| Formula | Space group | System | Functional | Remark | Result |
|---|---|---|---|---|---|
| TaN (tantalum nitride) | P-6m2 | He(i) migration, along the fastest direction [001], He pressure of 1 bar, assuming a dilute solution and no compound formation | PBEsol + harmonic transition-state theory on rescaled r2SCAN geometries and vibrations | not checked against measurements | log10 of the permeability in atoms/(m s) (100 °C) -65.3; log10 of the permeability in atoms/(m s) (400 °C) -29.1; log10 of the permeability in atoms/(m s) (800 °C) -12.3 |
| SiCl3OCH3 adsorbed on Si-terminated NbSi2(10-12) | - | - | detailed balance with unit sticking on optB88-vdW//rev-vdW-DF2 | the same calculation in rev-vdW-DF2 missed its lab check on binding energies | log10 of the desorption rate constant in s⁻¹ (200 °C) 10.9; log10 of the desorption rate constant in s⁻¹ (300 °C) 11.8; log10 of the desorption rate constant in s⁻¹ (400 °C) 12.5 |
| amorphous Si3N4 with 4.3 NH2 and 4.3 NH per nm², carrying the product of Ru(dmbd)(CO)3 → Ru(dmbd)(CO)2* + CO | - | reaction Ru(dmbd)(CO)2* + H2 → Ru(dmbd)(CO)(H2)* + CO (with the co-reactant's H-H bond parted), 1.16 nm² periodic slab model | ωB97M-V//r2SCAN+rVV10 | not checked against measurements; its edge-sharing tetrahedra may be unusually reactive; one patch of a glass that a learned potential made; the ligand could probably leave far faster unaided; the slab has a lower form | activation barrier (from the adsorbed state) 1.83 eV; transition-state energy (relative to the separated reactants) 1.74 eV |
| fluorine substituting for oxygen in amorphous indium zinc oxide with In:Zn = 1:3 | - | site mean | HSE06 (relaxed in HSE06) | a learned potential made the glass; not checked against measurements; some sites trap no further electrons; some of its traps are shallow in r2SCAN, and may ionise in a larger cell | transition level below conduction band (+1/-1) -1.17 eV |
| ScSi (scandium monosilicide) | Cmcm | (130) facet, outer planes as cut: Sc/Si/Si/Sc at depths of 0.0/0.4/1.7/2.1 Å, axes: 4.0 × 9.9 × 3.7 Å | RPBE//rev-vdW-DF2 | not checked against measurements | surface energy 2.0 J/m2 |
| amorphous oxide of In and Ga in the atomic ratio 1:5 | - | O vacancy holding one H (charge 0; as H on metal; the missing O was bonded to 3 Ga; nearest metals Ga at 1.7 Å, Ga at 1.9 Å, Ga at 2.2 Å, In at 3.1 Å and Ga at 3.4 Å) | HSE06 on r2SCAN geometries | not checked against measurements; a learned potential made the glass; this form is never the stable one in HSE06 | standard deviation of the whole ESR pattern from In, Ga and H hyperfine splittings 696.3 mT; standard deviation of the whole ESR pattern from In, Ga and H hyperfine splittings (without the nucleus that adds most) 9.7 mT; participation ratio of the spin (as a share of a cell of about 180 atoms) 0.024 |
| quartz (silica) | P3221 | vanadium substitutional on silicon | DD-RSH-CAM | less sure for a partly filled d or f shell; the host's gap may be too wide; this method missed its lab check | transition level above valence band (+1/0) 3.77 eV; transition level below conduction band (+1/0) 7.16 eV; transition level above valence band (0/-1) 6.03 eV; transition level below conduction band (0/-1) 4.89 eV; transition level above valence band (-1/-2) 10.61 eV; transition level below conduction band (-1/-2) 0.31 eV |
| InGaZnO4 (amorphous, low density, 5.53 g/cm³) | - | Zn atom (bonded to 4 O at 1.90 to 2.06 Å), undefected host, quenched structure no. 2 | LAK on r2SCAN geometries | such values missed their lab check; a learned potential made the glass | quadrupole coupling C_Q of ⁶⁷Zn -25.6 MHz |
| head-to-tail 90° (011) domain wall in Pca2_1 HfO2 containing the La_Hf–V_O defect complex | - | a twin that exchanges b and c, by the operation (a,c,b), charge +1, defect at (0, 0, 0) and (0.25, -0.25, -0.25) of the non-polar parent's cell, 3-fold O site, one defect per 74 Å² of wall | LDA on r2SCAN+rVV10 geometries | not checked against measurements; the periodic cell distorts the wall's potential step; the wall slides freely from some places; uncorrected for its images' field, which can attract the wall | binding energy to the wall (positive if they attract) 0.696 eV |
| CuAl2 (copper dialuminide) | I4/mcm | (101) facet, outer planes as cut: Cu/Al/Al/Cu at depths of 0.0/0.3/1.5/1.9 Å, axes: 6.0 × 6.0 × 4.9 Å | optB88-vdW//rev-vdW-DF2 | not checked against measurements | surface energy (at mid-range chemical potentials) 1.6 J/m2 |
| gas-phase reaction e + GaBr3(CO) → GaBr2(CO) + Br⁺ + 2e | - | - | CCSD(T)//ωB97X-D3(BJ) | not checked against measurements | thermochemical threshold energy at 0 K 15.31 eV |
| the intermediate in the aqueous cleavage of the Si-O bond of SiF2-O in the ring SiF2O(SiH2O) (a cluster model of strained SiO2) by acid hydrolysis with H3O⁺ | - | 3 further explicit waters, etchant at 1 mol/L, associative path; at this point: adduct | ωB97M-V/SMD//B3LYP-D4 | - | Si-O Wiberg bond order (bond to the leaving group) 0.46; intrinsic atomic orbital charge on the central Si 1.99 e; intrinsic atomic orbital charge on the leaving O -0.97 e |
| gaseous IrCl2Br⁻ | - | doublet, anion of: bromodichloroiridium | ωB97X-D3(BJ) | a ground state's spin is unsure | Ir-Cl distance (center to ligand) 2.273 Å; Ir-Br distance 2.372 Å; smallest Br-Ir-Cl angle 95 degrees; largest Br-Ir-Cl angle 96 degrees; Cl-Ir-Cl angle 169 degrees |
| 4H-silicon carbide | - | (O(C) + O(C)) complex, 4H polytype, charge +1, spin 1/2, on the hexagonal site of C and the hexagonal site of C, about C1 symmetry, nucleus: O with 3 Si at 1.81 to 1.87 Å, part of the defect, 3.91 Å from the atom with the most spin | HSE06 | this charge is never the stable one | principal ¹⁷O hyperfine value (smallest in size) -0.03 MHz; principal ¹⁷O hyperfine value (middle in size) 0.22 MHz; principal ¹⁷O hyperfine value (largest in size) -1.72 MHz; core-polarization part of the isotropic ¹⁷O hyperfine coupling 0.48 MHz |
| amorphous TiO2 with 4.1 OH per nm² | - | reaction [C5H7O2]* + Hf(NMe2)4 → NMe2* + [C5H7O2]Hf(NMe2)3* (Hf(NMe2)4 = tetrakis(dimethylamido)hafnium) at a full inhibitor layer of acetylacetone (enol) (bound by Hacac + OH* → C5H7O2* + H2O; 2.0 per nm²), less one molecule per cell,, 1.46 nm² cell, gas at 10 Pa | transition-state theory on optB88-vdW//r2SCAN+rVV10 | not checked against measurements; from a constrained structure, not a true saddle; one patch of a glass that a learned potential made; with estimated vibrations | log10 of the rate constant of the reaction from the adsorbed state in s⁻¹ (250 °C) -0.3 |
| m-hafnium oxide | - | F(i) defect, defect charge of -1 | r2SCAN | such values missed their lab check, which had only other elements; the frozen core may make Hf's shifts 10 to 20% too large | initial-state Hf 4f binding-energy shift from the perfect crystal (one atom 4.4 Å from the defect's centre) -0.29 eV |
| gaseous GaMe(AsH3) | - | name: (arsine)(methyl)gallium | binary-encounter-Bethe (BEB) theory on Hartree-Fock orbitals with an ωB97M-V threshold | not checked against measurements | total electron-impact ionization cross section at 8 eV 0.168 Å²; total electron-impact ionization cross section at 10 eV 0.831 Å²; total electron-impact ionization cross section at 12 eV 1.64 Å²; total electron-impact ionization cross section at 15 eV 3.10 Å²; total electron-impact ionization cross section at 20 eV 6.05 Å²; total electron-impact ionization cross section at 30 eV 9.51 Å² |
| hydrogen-containing amorphous carbon (36 at.% H, cell formula C96H54) | - | reaction C=C + H2O → C(OH)-CH of one molecule with one C=C bond, at one 1.35 Å bond picked for a low transition state, with the attacked C bonded to 3 C, and the double bond's other C to 3 C at angles of 109° and 115° to the bond | r2SCAN+rVV10 | this method missed its lab check on reaction energies; the glass is a bond-switching model | free energy of reaction (each gas at 1 bar, 25 °C) 0.72 eV; free energy of reaction (each gas at 1 bar, 400 °C) 1.38 eV; free energy of reaction (each gas at 1 bar, 900 °C) 2.22 eV |
| interstitial C near the interface of SiO2 on 4H-SiC(11-20) | - | 0.8 Å into the amorphous SiO2 from interface 1, bonded to 1 C + 1 O at charge +2, bonded to 1 C + 1 O + 1 Si at charge 0 | HISS | one site in one model; a metastable level in HSE06; the same calculation in HSE06 missed its lab check | transition level above valence band of 4H-SiC (+2/+1) 2.25 eV; transition level above valence band of 4H-SiC (+1/0) 0.88 eV |
| benzotriazole adsorbed on bare CoSi2(111), ending in a Si-Co-Si trilayer | - | molecularly adsorbed at 0.91 per nm² | rev-vdW-DF2 | not checked against measurements | adsorption energy (negative if bound) -1.24 eV |
| bare (110) face of NiAl | - | surface Ni atom (bonded to 6 Al and 4 Ni, and to C of the adsorbate; level with the adsorbate-free surface's top heavy atom) beside intact adsorbed CO, at a coverage of 1.08/nm² | r2SCAN ΔSCF on r2SCAN+rVV10 geometries | its lab check passed, but had no case like this | core-level Ni 2p3/2 binding energy (from the Fermi level, calibrated to one measured line) 853.71 eV; core-level Ni 2p3/2 binding-energy shift (relative to the substrate's own line) 0.84 eV; initial-state part of the Ni 2p3/2 shift (relative to the substrate's own line) 0.93 eV; final-state (screening) part of the Ni 2p3/2 shift (relative to the substrate's own line) -0.09 eV |
| amorphous In-Ga-Zn oxide (In:Ga:Zn = 1:2:1) | - | H atom (of a hydroxyl; nearest O at 1.008 and 1.55 Å; its O has Ga at 1.95 Å (which has 3 O), In at 2.14 Å (6 O)) at interstitial H (charge -1; as a hydroxyl; nearest metals Ga at 2.4 Å, In at 2.5 Å, Ga at 2.8 Å, Ga at 2.9 Å and In at 3.0 Å) | HSE06 on r2SCAN geometries | such values missed their lab check, which had only other elements; a learned potential made the glass; it may ionize in a larger cell; metals trap two of the electrons, and in HSE06 such forms are almost never as stable as charge +1; includes a lasting rearrangement of the glass | quadrupole coupling C_Q of ²H 0.177 MHz; field-gradient asymmetry η 0.08 |
| isolated neutral N–O atom pair | - | lowest electronic state found, relative to the separated-atom limit | scalar-relativistic r2SCAN | not checked against measurements | interaction energy (0.25 Å apart) 865.9 eV; interaction energy (0.3 Å apart) 600.3 eV; interaction energy (0.35 Å apart) 428.3 eV; interaction energy (0.4 Å apart) 303.6 eV; interaction energy (0.45 Å apart) 212.8 eV; interaction energy (0.5 Å apart) 147.6 eV |
| cadmium-doped o-HfO2 (Pbcn), dopant content 6.25% of cation sites, compensating oxygen-vacancy content 3.12% of oxygen sites | - | σ = 0, single SQS configuration, Hf30Cd2O62 | HSE06 on r2SCAN+rVV10 geometries | not checked against measurements | energy relative to the polar Pca21 phase 48.3 meV per formula unit |